Zn₃Pt [Pmmn, no. 59] by hybrid DFT (HSE06) → density of states within about 0.2 eV of the Fermi level 0.232 states/eV per atom